When a (100)-oriented surface of CNNb₂ [Imm2] (4.5 Å slab) is calculated with PET-OMAD-S (machine-learned potential), the surface formation energy is 3.01 J m⁻².